Simulation summary

## TiY4Si2O9F6 [#63]
DFT-r2SCAN results
mean atoms-in-molecules (AIM) charge on Y: 2.37 e
mean atoms-in-molecules (AIM) charge on Ti: 2.39 e
mean atoms-in-molecules (AIM) charge on Si: 3.31 e
mean atoms-in-molecules (AIM) charge on O: -1.51 e
mean atoms-in-molecules (AIM) charge on F: -0.81 e